formula  space group  case  functional  result
zinc-blende InP  F-43m  neutral Cu interstitial, 32-atom cell  DFT (r2SCAN)  maximum atomic displacement in the host lattice 0.067 Å
(001)-oriented Ni3Al4 surface  C2/m  9.0 Å slab  RPBE  WF 4.07 eV